DFT results

## Hf [P63/mmc], interstitial Cr
RPBE on r²SCAN geometries results
Cr magnetic moment: 0 μB